Crystal & System & Method & Remark & O Bader charge (ground state) [e] & Bader charge of O with the core hole (hole charge included) [e] \\
\hline
OH-terminated amorphous HfO2 (6.7 OH nm⁻²) & surface O atom (bonded to 3 Hf, and to S of the adsorbate; 2.5 Å below the adsorbate-free surface's top heavy atom) beside intact adsorbed SO2, 0.84 nm⁻² coverage & r2SCAN on r2SCAN+rVV10 geometries & one small patch, and a learned potential made the glass & -1.30 & -0.79 \\